{"compound": "ordered ZrSSe0.5Te0.5", "space_group": "#6", "system": "2D slab, layer count 2", "method": "r²SCAN+D3(BJ)-ATM", "ionisation energy [eV]": 5.3}
{"compound": "InGaSe2", "space_group": "R3m", "system": "sheet, 1 layer", "method": "LDA", "remark": "doubtful", "ionisation energy [eV]": 6.1}
{"compound": "(11-20) CuPt-ordered In0.5Ga0.5Sb surface", "space_group": "#160", "system": "d_slab = 11.4 Å", "method": "HSE06", "ionisation energy [eV]": 4.9}
{"compound": "Cs2KRbS6", "space_group": "Cm", "system": "(010) surface, 7.6 Å film", "method": "HSE06@PBE", "ionisation energy [eV]": 5.0}
{"compound": "(11-20) CdMnTe2 surface", "space_group": "#164", "system": "d_slab = 4.2 Å", "method": "PBE", "ionisation energy [eV]": 5.2}
{"compound": "As2Se3", "system": "iodine incorporated on the selenium sublattice (I_Se) (site 1 of 3) in a sheet, x_I = 16.7%", "method": "SCAN", "remark": "doubtful", "ionisation energy [eV]": 4.6}
{"compound": "(11-20) CuPt-type GaAs0.5Sb0.5 surface", "system": "d_slab = 6.3 Å", "method": "PBE", "ionisation energy [eV]": 4.6}
{"compound": "(101) ordered Na2S0.5Se0.5 surface", "space_group": "#123", "system": "d_slab = 11.5 Å", "method": "HSE06@PBE", "ionisation energy [eV]": 4.7}
{"compound": "(11-20) ordered Ga0.5Al0.5P surface", "space_group": "#156", "system": "d_slab = 7.8 Å", "method": "HSE06@PBE", "ionisation energy [eV]": 6.1}
{"compound": "alpha-LiAlO2", "space_group": "R-3m", "system": "(11-20) surface, 11.2 Å film", "method": "PBEsol", "ionisation energy [eV]": 5.8}
{"compound": "MoSTe", "space_group": "#8", "system": "2D slab, 1L", "method": "LDA", "remark": "doubtful", "ionisation energy [eV]": 5.5}
{"compound": "(10-10) InGa5P3As3 surface", "space_group": "#157", "system": "d_slab = 6.0 Å", "method": "PBE", "ionisation energy [eV]": 5.5}
{"compound": "Sb2SeTe2", "space_group": "#160", "system": "2D slab, 1L", "method": "HSE06@PBE", "remark": "doubtful", "ionisation energy [eV]": 5.5}
{"compound": "ScTaO4", "space_group": "I41md", "system": "(110) surface, 7.1 Å film", "method": "PBEsol", "ionisation energy [eV]": 7.7}
{"compound": "LaBiO2I2", "system": "2D slab", "method": "HSE06@PBE", "remark": "doubtful", "ionisation energy [eV]": 7.0}
{"compound": "(010) chalcostibite CuSbS2 surface", "system": "d_slab = 9.6 Å", "method": "PBE", "ionisation energy [eV]": 5.0, "expt.": "CuSbS2 (Pnma): ionisation energy = 4.98 eV (XPS)"}